Simulation summary

According to DFT (LDA), Y4Sb2Se3 (space group P-43m, cubic) (remark: doubtful: it includes the strain energy of another functional's geometry) has a formation enthalpy of -0.9 eV/atom. At the DFT (PBEsol) level, ScAlN2 (space group P3m1, trigonal) shows a formation enthalpy of -1.6 eV/atom.